Calculated properties

- FeCu2Al4 (I4/mmm), (101) surface, 7.6 Å film: DFT (r2SCAN) ⟨dNN⟩ 2.426 Å, film thickness t from the outermost nuclear positions 6.541 Å, shortest interatomic distance 2.400 Å